Computed values

According to r2SCAN+rVV10, L21 TiNi2In has a volume of 13.8 Å³ per atom. According to hybrid DFT (HSE06), AuCuZn [P3m1] has a formation energy of -0.15 eV per atom. According to DFT (PBEsol), ordered AlP0.5As0.25Sb0.25 [P3m1] has a hole mass (harmonic mean over directions) of 0.275 m_e, a shear modulus (Hill average) of 37.22 GPa, a Young's modulus (Hill average) of 95.25 GPa, an elastic constant C11 of 127.2 GPa and an elastic constant C12 of 49.19 GPa. At the DFT (PBEsol) level, SrMgAu5 [I-4m2] shows a density of states within about 0.2 eV of the Fermi level of 0.384 states/eV per atom, a shear modulus (Hill average) of 27.00 GPa, a Young's modulus (Hill average) of 74.41 GPa, an elastic constant C11 of 137.0 GPa, an elastic constant C12 of 97.22 GPa and an elastic constant C13 of 66.56 GPa. According to hybrid DFT (HSE06), Ti2N2S [I4/mmm] has a calculated smallest direct gap of 1.152 eV, a hole mass (harmonic mean over directions) of 0.499 m_e, a shear modulus (Hill average) of 42.92 GPa, a Young's modulus (Hill average) of 117.8 GPa, an elastic constant C11 of 205.4 GPa and an elastic constant C12 of 143.5 GPa. According to r2SCAN+D3(BJ)-ATM, RbCdYF6 [P312] has a mean electronic relative permittivity of 1.971, a long-wavelength refractive index (mean over directions) of 1.404 and a birefringence (extraordinary less ordinary index) of -0.059. According to r2SCAN+rVV10, VNbC2 [Pmm2] has a formation energy of -0.17 eV per atom. At the r2SCAN+D3(BJ) level, ZrPtSSe3 [P3m1] (remark: without LO-TO splitting) shows a highest zone-center phonon of 320 cm⁻¹. At the hybrid DFT (HSE06) level, Li2Al2SSe3 [C2] shows a calculated band gap of 4.06 eV. At the r2SCAN+D3(BJ)-ATM level, SrAs2O6 [C2/m] shows a lowest optical phonon at the zone centre (negative if imaginary) of 108.9 cm⁻¹, a mean electronic relative permittivity of 3.475 and a long-wavelength refractive index (mean over directions) of 1.864. At the DFT (LDA) level, rhombohedral BaTiO3 [R3m] (-1.6% biaxial strain in the (11-20) plane) shows an energy relative to the unstrained cell of 6.948 meV/atom and a mean in-plane stress, positive in tension of -5.858 GPa. At the optB88-vdW level, hexagonal tungsten disilicide (+2% biaxial strain parallel to (10-10)) shows an energy relative to the unstrained cell of 15.16 meV/atom and a mean in-plane stress, positive in tension of 8.504 GPa. According to DFT (PBEsol), HgPb3S3Se [Pmmm] has a lowest optical phonon at the zone centre (negative if imaginary) of 12.55 cm⁻¹. According to DFT (LDA), Rb2HgO2 [I4/mmm] (-1% biaxial strain parallel to (110)) has a calculated band gap of 2.08 eV. At the DFT (LDA) level, CuAu-type copper indium diselenide (+1.5% biaxial strain parallel to (001)) shows an energy relative to the unstrained cell of 2.046 meV/atom and a mean in-plane stress, positive in tension of 0.905 GPa. According to SevenNet-l3i5 (machine-learned potential), ordered Sc0.75Al0.25N [I4/mmm] (+1% biaxial strain parallel to (001)) has a volume of 11.0 Å³ per atom.